Simulation summary

Ba2SbTe5 (I4mm) was studied in r2SCAN+rVV10, where its states at Fermi level with spin-orbit coupling equals 0.26 per eV per atom.